First-principles data

amorphous HfO2 with 6.7 OH per 100 Å² of surface, reaction O-H* + HfCp(NMe2)3 → O-Hf(C5H5)(NMe2)2* + HNMe2 (HfCp(NMe2)3 = (cyclopentadienyl)tris(dimethylamido)hafnium) at a full inhibitor layer of octylphosphonic acid (bound by OctPO3H2 + OH* → PC8H17O3* + H* + H2O; 5.0 per nm²), 1.19 nm² cell, gas at 10 Pa by transition-state theory on optB88-vdW//r²SCAN+rVV10 (remark: not checked against measurements; a structure isn't fully relaxed; from a constrained structure, not a true saddle; one patch of a glass that a learned potential made; the final products' energy is unknown; the reference layer relaxed to a lower form; with estimated vibrations) → log10 of the site-normalized net reaction rate in s⁻¹ at 150 °C, with competing channels neglected -218.9, log10 of the site-normalized net reaction rate in s⁻¹ at 250 °C, with competing channels neglected -178.4, log10 of the site-normalized net reaction rate in s⁻¹ at 350 °C, with competing channels neglected -151.0
clean TiN(100), reaction Mo(CO)6 → Mo(CO)5* + CO* at a full inhibitor layer of pyridine (bound by pyridine → C5H4N* + ½ H2; 4.5 per nm²), 1.78 nm² cell by optB88-vdW//r²SCAN+rVV10 (remark: not checked against measurements; from a constrained structure, not a true saddle; the inhibitors move aside, over an unknown barrier) → transition-state energy referenced to the reactants at infinite separation 3.83 eV, ΔE‡ shift of the TS level by the inhibitor (inhibited − uninhibited, best site on each) 4.64 eV
clean copper (111) surface, (tert-butylimido)tris(dimethylamido)tantalum adsorbed on a full inhibitor layer of aniline (bound by aniline → C6H6N* + ½ H2; 5.4 per nm²), less one molecule per cell,, 1.48 nm² cell, gas at 10 Pa by transition-state theory on optB88-vdW//r²SCAN+rVV10 (remark: not checked against measurements; with estimated vibrations) → log10 of the fractional coverage of physisorbed or chemisorbed intact molecules in equilibrium with the gas at 250 °C, not counting reactions -7.9
clean tungsten (110) surface, reaction HfCp2Cl2 → Hf(C5H5)2Cl* + Cl* (HfCp2Cl2 = dichlorobis(cyclopentadienyl)hafnium) at a full inhibitor layer of butanethiol (bound by BuSH → C4H9S* + ½ H2; 6.1 per nm²), 1.48 nm² cell, gas at 10 Pa by transition-state theory on optB88-vdW//r²SCAN+rVV10 (remark: not checked against measurements; a structure isn't fully relaxed; a surface atom is drawn up, over an unknown barrier; from a constrained structure, not a true saddle; its electronic state is in doubt; the final products' energy is unknown; with estimated vibrations) → log10 of the site-normalized net reaction rate in s⁻¹ at 150 °C, with competing channels neglected -85.2, log10 of the site-normalized net reaction rate in s⁻¹ at 250 °C, with competing channels neglected -69.3, log10 of the site-normalized net reaction rate in s⁻¹ at 350 °C, with competing channels neglected -58.4
a-Al2O3 with 7.2 F/nm², reaction MoCl5 → MoCl4* + Cl*, 1.11 nm² cell by optB88-vdW//r²SCAN+rVV10 (remark: r2SCAN+rVV10 missed its lab check on barriers; includes a rearrangement of the surface; one patch of a glass that a learned potential made; the adsorbed molecule has a nearly broken bond; the saddle may be that of another motion; the slab has a lower form) → activation energy from the adsorbed state 1.41 eV
wurtzite CoO(0001) with 5.7 bridging OH per nm² (a model of cobalt's native oxide), reaction MoCl5 → MoCl4* + Cl* at a full inhibitor layer of butanethiol (bound by BuSH + OH* → C4H9S* + H2O; 5.7 per nm²), 1.40 nm² cell, gas at 10 Pa by transition-state theory on optB88-vdW//r²SCAN+rVV10 (remark: not checked against measurements; a higher saddle may lie on the way; a surface atom is drawn up, over an unknown barrier; from a constrained structure, not a true saddle; its electronic state is in doubt; the inhibitors move aside, over an unknown barrier; the top is only an upper limit; the top may be a constrained point on the way into the layer; this method nearly closes the oxide's gap; with estimated vibrations) → lg(r_f / s⁻¹) per site, reverse reaction excluded, T = 400 °C -12.5
hexagonal-phase La2O3(0001) hydroxylated to 10.0 OH groups/nm², HfCl4 adsorbed on a full inhibitor layer of aniline (bound by aniline + OH* → C6H6N* + H2O; 3.3 per nm²), less one molecule per cell,, 1.20 nm² cell by HSE06-D3(BJ)//r²SCAN+rVV10 (remark: not checked against measurements; the slab has a lower form; the surface has many forms, and lower ones may exist) → E_ads of the molecule (negative = bound) -1.96 eV
bare (100) face of TiC vs. amorphous HfO2 with 6.7 OH per nm², initial uptake of tetrakis(dimethylamido)hafnium with no inhibitor, precursor at 10 Pa by transition-state theory on optB88-vdW//r²SCAN+rVV10 (no better than guessing on published processes) (remark: r2SCAN+rVV10 missed its lab check on sticking probabilities; first steps on ideal surfaces, not a film's selectivity; one patch of a glass that a learned potential made; this approach missed its lab check on selectivity; uptake on TiC(100) may be too high) → lg of the uptake rate on TiC(100) relative to that on HfO2, at 150 °C 0.0
α-cristobalite SiO2(101) with 4.9 NH2 per nm², tetrakis(ethylmethylamido)hafnium adsorbed, 1.63 nm² cell, gas at 10 Pa by transition-state theory on HSE06-D3(BJ)//r²SCAN+rVV10 (remark: not checked against measurements; the slab has a lower form; the surface is metastable, as it has a lower form) → log10 of the fractional coverage of physisorbed or chemisorbed intact molecules in equilibrium with the gas at 250 °C, not counting reactions -9.1
bare Ru(0001), reaction [C4H9S]* + AlH3(NMe3) → H* + [C4H9S]AlH2(NMe3) (AlH3(NMe3) = trihydrido(trimethylamine)aluminium) at a full inhibitor layer of butanethiol (bound by BuSH → C4H9S* + ½ H2; 5.7 per nm²), 1.57 nm² cell by r²SCAN+rVV10 (remark: not checked against measurements; from a constrained structure, not a true saddle; other bonds change too; the top may be a constrained point on the way into the layer) → transition-state energy referenced to the reactants at infinite separation 1.92 eV
amorphous Si3N4 film surface with NH2 and NH site densities of 4.3 and 4.3 nm⁻², respectively, reaction N-H* + Ru(tmm)(CO)3 → N-Ru(CO)3(tmm·H)* (Ru(tmm)(CO)3 = tricarbonyl(trimethylenemethane)ruthenium) at a full inhibitor layer of octylphosphonic acid (bound by OctPO3H2 + NH2* → PC8H18O3* + NH3; 4.3 per nm²), less one molecule per cell,, 1.16 nm² cell, gas at 10 Pa by transition-state theory on r²SCAN+rVV10 (remark: not checked against measurements; a lower path may exist; energies may be too low, as the slab itself rearranged; from a constrained structure, not a true saddle; its edge-sharing tetrahedra may be unusually reactive; one patch of a glass that a learned potential made; the final products' energy is unknown; the reference layer relaxed to a lower form; the slab has a lower form; with estimated vibrations) → log10 of the site-normalized net reaction rate in s⁻¹ at 150 °C, with competing channels neglected -61.7, log10 of the site-normalized net reaction rate in s⁻¹ at 250 °C, with competing channels neglected -50.0, log10 of the site-normalized net reaction rate in s⁻¹ at 350 °C, with competing channels neglected -42.0
amorphous MoO3 with 4.1 OH/nm² (model of the native oxide on Mo), reaction O-H* + Ru(EtCp)2 → O-Ru(EtCp)* + EtCpH (Ru(EtCp)2 = bis(ethylcyclopentadienyl)ruthenium) at a full inhibitor layer of butanethiol (bound by BuSH + OH* → C4H9S* + H2O; 4.1 per nm²), less one molecule per cell,, 1.46 nm² cell by optB88-vdW//r²SCAN+rVV10 (remark: not checked against measurements; one patch of a glass that a learned potential made; other bonds change too) → overall reaction energy, separated reactants to separated products -0.09 eV
W-terminated WC(0001), bare, reaction Ru(tmm)(CO)3 → Ru(tmm)(CO)2* + CO* (Ru(tmm)(CO)3 = tricarbonyl(trimethylenemethane)ruthenium) at a full inhibitor layer of (dimethylamino)trimethylsilane (bound by SiMe3(NMe2) → SiC4H12N* + CH3*; 1.1 per nm²), 0.88 nm² cell by r²SCAN+rVV10 → q_Bader of the reacting Ru atom at the transition state 0.35 e, q_Bader of the reacting C atom at the transition state 0.37 e
NH2- and H-passivated Si(100)-(2×1) with one of each on every dimer and the NH2 groups lined up on a single side of the row, reaction N-H* + MoO2Cl2 → N-MoO2Cl* + HCl at a full inhibitor layer of butanethiol (bound by BuSH + NH2* → C4H9S* + NH3; 3.4 per nm²), less one molecule per cell,, 1.18 nm² cell, gas at 10 Pa by transition-state theory on r²SCAN+rVV10 (remark: not checked against measurements; an unconfirmed saddle; with estimated vibrations) → log10 of the site-normalized net reaction rate in s⁻¹ at 250 °C, with competing channels neglected -2.4, log10 of the site-normalized net reaction rate in s⁻¹ at 400 °C, with competing channels neglected -2.1, log10 of the site-normalized net reaction rate in s⁻¹ at 550 °C, with competing channels neglected -1.8
bare TaN(100) (cubic, distorted), reaction C2H3O2* → CH3* + CO2 at a full inhibitor layer of acetic acid (bound by AcOH → C2H3O2* + ½ H2; 5.2 per nm²), 1.54 nm² cell by optB88-vdW//r²SCAN+rVV10 (remark: r2SCAN+rVV10 missed its lab check on layers' densities and losses; a structure isn't fully relaxed; the ideal slab's distortion is peculiar to this cell) → overall reaction energy to the desorbed, non-interacting products 2.69 eV, desorption energy of the gaseous by-product 0.66 eV
clean molybdenum (110) surface, MoF6 adsorbed on a full inhibitor layer of acetylacetone (enol) (bound by Hacac → C5H7O2* + ½ H2; 3.3 per nm²), 1.54 nm² cell, gas at 10 Pa by transition-state theory on r²SCAN+rVV10 (remark: not checked against measurements; each molecule is taken to wait as the bound ion; the adsorbed precursor is ionized, so this holds only at about one per cell; with estimated vibrations) → log10 of the fractional coverage of physisorbed or chemisorbed intact molecules in equilibrium with the gas at 400 °C, not counting reactions -0.2
pair of bare Pt(111) and, as its reference, amorphous SiO2 with 4.1 OH/nm², initial uptake of methoxo(methyl)bis(methylcyclopentadienyl)hafnium with no inhibitor, precursor at 10 Pa by transition-state theory on rev-vdW-DF2//r²SCAN+rVV10 (no better than guessing on published processes) (remark: this method missed its lab check on sticking probabilities; first steps on ideal surfaces, not a film's selectivity; one patch of a glass that a learned potential made; the reference surface relaxed to a lower form; the slab has a lower form; this approach missed its lab check on selectivity; uptake on Pt(111) may be too high) → log10(R_Pt(111)/R_SiO2) for uptake at 150 °C 0.1, log10(R_Pt(111)/R_SiO2) for uptake at 250 °C 0.9, log10(R_Pt(111)/R_SiO2) for uptake at 350 °C 1.9
amorphous TiO2 carrying chemisorbed O-MoH(C5H5)2* (from MoCp2H2 + O-H*, H2 eliminated), 4.1 OH per nm², reaction MoH(C5H5)2* + H2 → MoH2(C5H5)* + CpH, 1.46 nm² cell by HSE06-D3(BJ)//r²SCAN+rVV10 (remark: not checked against measurements; one patch of a glass that a learned potential made; the reference surface relaxed to a lower form; the surface rearranged as it relaxed) → reaction energy from the separated reactants to the adsorbed products 0.24 eV, overall reaction energy, separated reactants to separated products 1.02 eV, desorption energy of the gaseous by-product 0.78 eV